compound	symmetry	system	functional	remark	result
CCO on O/Rh(211) at an O precoverage of 5.6 atoms/nm²	-	1.07 nm² cell	optB88-vdW//rev-vdW-DF2	the same calculation in rev-vdW-DF2 missed its lab check on clean surfaces; the search may have missed a lower arrangement of the layer	formation energy (against CH4(g), H2O(g) and H2(g)) 2.87 eV; change in adsorption energy from the clean surface (positive if weaker) 0.35 eV
gas-phase elimination of an atomic fluorine anion from ZrHF<sub>3</sub>⁻ to leave ZrHF<sub>2</sub>	-	-	ωB97M-V//ωB97X-D3(BJ)	not checked against measurements	dissociation energy at 0 K 4.03 eV
gas-phase dissociative ionization e⁻ + Ti(CF3)(OMe)3 → Ti(OMe)3⁺ + CF3 + 2 e⁻	-	-	PBE0-D3(BJ)//ωB97X-D3(BJ)	not checked against measurements	thermochemical threshold energy at 0 K 9.10 eV
SiH<sub>3</sub>CH<sub>3</sub>(ads) → SiH<sub>2</sub>CH<sub>3</sub>(ads) + H(ads) on Si-terminated NiSi<sub>2</sub>(111)	-	-	optB88-vdW//rev-vdW-DF2	not checked against measurements	reaction energy (each species adsorbed separately) -0.73 eV
HfO<sub>2</sub> (polar orthorhombic Pca2₁) doped with Sm on 12.5% of the cation sublattice and charge-balanced by vacancies on 3.12% of O sites	-	stress-free, one quasi-random Hf28Sm4O62 cell, single domain, axis 1 the long one and 3 along the polarization as counted from fluorite	LDA	not checked against measurements	elastic constant C11 349 GPa; elastic constant C22 384 GPa; elastic constant C33 384 GPa; elastic constant C23 140 GPa; elastic constant C13 130 GPa; elastic constant C12 158 GPa
HfCp2Cl2 adsorbed on bare β-Mo2N(001)	-	coverage 0.69 per nm², intact	r2SCAN+rVV10	this method missed its lab check; the surface is metastable, as it has a lower form; at best metastable, as a reacted form is lower in r2SCAN+rVV10	adsorption energy (negative if bound) -2.12 eV
fluorinated monoclinic ZrO2(-111), with 18.0 F per nm²	-	etch step *ZrF4 + HCl(g) → *ZrF4-Cl + H (on 1 O) (HCl splitting its H-Cl bond), at a site with one Zr that starts bonded to O at 1.97, O at 1.99, O at 2.24, F at 2.02, F at 2.07, F at 2.16 and F at 2.36 Å, 1.33 nm² cell	r2SCAN+rVV10	the product is barely a minimum; the surface is metastable, as it has a lower form	computed gap of the thin slab with its surface states (with the products adsorbed) 3.72 eV
adsorbate-free Pt (111) facet	-	surface Pt atom (bonded to 9 Pt, and to Si of the adsorbate; 0.2 Å above the adsorbate-free surface's top heavy atom) beside the adsorbed product of the step SiMe3(NMe2) → SiMe3* + NMe2*, coverage 0.94 per nm²	RPBE ΔSCF on r2SCAN+rVV10 geometries	its lab check passed, but had no case like this; the program warned about the relaxation's electronic state; the product may have lower forms	core-level Pt 4f7/2 binding energy (from the Fermi level, calibrated to one measured line) 71.38 eV; core-level Pt 4f7/2 binding-energy shift (relative to the substrate's own line) 0.31 eV
the gas-phase dissociative ionization e⁻ + W(PF3)3 → W(PF3)2 + PF3⁺ + 2 e⁻	-	-	ωB97M-V//ωB97X-D3(BJ)	not checked against measurements	thermochemical threshold energy at 0 K 14.13 eV
aqueous conversion of [Co(C3H4N2)(OH)(H2O)4]⁺ (octahedral, quartet, ligand bound by 1 ring N, protonated at ring N) to [Co(C3H4N2)(OH)(H2O)3]⁺ (trigonal bipyramidal, quartet, ligand bound by 1 ring N, protonated at ring N)	-	balanced by liquid water; ligand, in any protonation state: pyrazole	LC-ωPBE-D3(BJ)/SMD//B3LYP-D4 with no outer waters	not checked against measurements	standard Gibbs energy change at 25 °C -2.4 kJ/mol
Cu	Fm-3m	under a constant hydrostatic pressure of 4 GPa, in shear on (111) along [11-2], other stresses relaxed, stress and strain counted from the hydrostatic state	r²SCAN	-	distance between the Cu-Cu neighbours that the load stretches most (at 14% shear strain) 2.657 Å; distance between the Cu-Cu neighbours that the load stretches most (at 15.8% shear strain) 2.676 Å; distance between the Cu-Cu neighbours that the load stretches most (at 17.5% shear strain) 2.695 Å
bare (110) face of molybdenum	-	reaction Mo(NMe2)4 → C8H23MoN4* + H* (by C-H scission; Mo(NMe2)4 = tetrakis(dimethylamido)molybdenum) at a full inhibitor layer of bis(dimethylamino)dimethylsilane (bound by SiMe2(NMe2)2 → SiC6H17N2* + ½ H2; 2.0 per nm²), 1.54 nm² cell	r2SCAN+rVV10	not checked against measurements; a product has no bond to the surface, and might desorb; the inhibitors move aside, over an unknown barrier	reaction energy (from the separated reactants to the adsorbed products) 0.04 eV
adsorbed CH layer on the Si-terminated (021) surface of C49-phase TiSi<sub>2</sub> (lattice constants a < c < b)	-	1.36 nm² cell	rev-vdW-DF2	the surface itself rearranges	work function (9.6 per nm²) 3.96 eV; mean Bader charge per adsorbate (9.6 per nm²) -1.77 e; work function (11.1 per nm²) 3.97 eV; mean Bader charge per adsorbate (11.1 per nm²) -1.76 e; work function (11.8 per nm²) 4.15 eV; mean Bader charge per adsorbate (11.8 per nm²) -1.74 e
Si	Fd-3m	intrinsic stacking fault on (111), under 3% compressive strain along the plane's normal, counting the work against that constant stress, repeated every 52 Å	HSE06 on r2SCAN geometries	not checked against measurements	computed band gap without the fault 0.846 eV
SiF2I adsorbed on Si-terminated TaSi2(10-12)	-	-	r2SCAN+rVV10//rev-vdW-DF2	the same calculation in rev-vdW-DF2 missed its lab check	formation energy (against HF(g), SiH4(g), HI(g) and H2(g)) -4.35 eV
the gas-phase reaction Rh(Me-amd)(CO)2 + H2 → RhH(CO)2 + HMe-amd	-	Me-amd: N,N'-dimethylacetamidinato	ωB97M(2)//PBE0-D3(BJ)	not checked against measurements; the saddle lies below the separated products; a lower saddle may have been missed; oxidative addition wasn't searched	activation enthalpy at 298 K (one step, from separated reactants) 78.9 kJ/mol
hydroxyl-covered monoclinic HfO<sub>2</sub>(001) with a bridging OH density of 7.6 × 10¹⁴ cm⁻²	-	surface O atom (bonded to 2 Hf, and to Hf of the adsorbate; 0.2 Å below the adsorbate-free surface's top heavy atom) beside the adsorbed product of the step O-Hf(NEtMe)3* + H2O → O-Hf(NEtMe)2(OH)* + HNEtMe (earlier: Hf(NEtMe)4 binds at O-H and loses NEtMe as HNEtMe), coverage 0.95 per nm²	PBEsol ΔSCF on r2SCAN+rVV10 geometries	its lab check passed, but had no case like this; the product may have lower forms	core-level O 1s binding energy (from the vacuum level of the adsorbate-free surface, calibrated to one measured line) 535.35 eV; core-level O 1s binding-energy shift (relative to the substrate's own line) -0.06 eV
5-layer stack of MoS2 in AbA CaC BcB CaC AbA stacking	-	sites lettered from the bottom, anions in capitals	optB86b-vdW	not checked against measurements	lattice constant (fixed at the lone layer's) 3.161 Å; interlayer binding energy (per interface) 25.23 meV/Å²; electrostatic potential step (vacuum above minus below) 0.0 mV; out-of-plane 2D polarization (positive upward) 0.000 pC/m
cluster of 5 Cu atoms on the bare GaN(10-10) surface	-	lowest form found, unreacted with the surface	r2SCAN+rVV10	this method missed its lab check	binding energy per atom against isolated adatoms (positive if bound) 0.68 eV; energy to detach one atom as an isolated adatom 1.01 eV; energy per atom relative to the bulk metal 0.92 eV; binding energy per atom against free atoms (positive if bound) 3.22 eV; energy to split into adsorbed clusters of 3 and 2 atoms 1.03 eV
unsupported 8-cation-layer slab model of the (01-12) surface of α-Al<sub>2</sub>O<sub>3</sub> (corundum, R-3c)	-	indexed on a 4.8 × 4.8 × 13.0 Å cell, with 1 H2O taken up on each face per 24 Å² cell	one-shot HSE06 on r2SCAN+rVV10 orbitals and geometries	this method missed its lab check; sensitive to the arrangement of H; the k-mesh can miss a band edge	ionisation energy (from the bulk band edge, mean of both faces) 7.86 eV
pair of neutral Be and Ir atoms in vacuum	-	lowest electronic state found, relative to the separate atoms	scalar-relativistic ωB97M-V	not checked against measurements; lacks spin-orbit coupling, which matters here	interaction energy (0.7 Å apart) 160.0 eV; interaction energy (0.8 Å apart) 94.89 eV; interaction energy (0.9 Å apart) 56.82 eV; interaction energy (1 Å apart) 34.27 eV; interaction energy (1.1 Å apart) 20.76 eV; interaction energy (1.2 Å apart) 12.44 eV
gas-phase reaction TeHEt → TeH2 + C2H4	-	-	transition-state theory on r2SCAN-D4//PBE0-D3(BJ)	not checked against measurements	log10 of the high-pressure rate constant in s⁻¹ (200 °C) -6.4; log10 of the high-pressure rate constant in s⁻¹ (300 °C) -2.8; log10 of the high-pressure rate constant in s⁻¹ (400 °C) -0.2
gas-phase dissociation ZnEt(NiPr2) → ZnEt + NiPr2	-	-	r2SCAN-D4//ωB97X-D3(BJ)	not checked against measurements	bond dissociation energy at 0 K 2.85 eV
Br/graphene (single atom, free-standing sheet, C₆-ring vacancy with its 6 edge atoms replaced by N)	-	-	transition-state theory on r2SCAN+rVV10	not checked against measurements; may not be converged; the atom probably desorbs more easily than it passes; rough, by a factor of ten or more; no tunnelling	log10 of the rate of crossing the barrier through the sheet in s⁻¹ (from where it lands, 25 °C) 0.0; log10 of the prefactor for crossing the barrier through the sheet in s⁻¹ (from where it lands, 25 °C) 12.0; log10 of the rate of crossing the barrier through the sheet in s⁻¹ (from where it lands, 400 °C) 6.7; log10 of the prefactor for crossing the barrier through the sheet in s⁻¹ (from where it lands, 400 °C) 12.0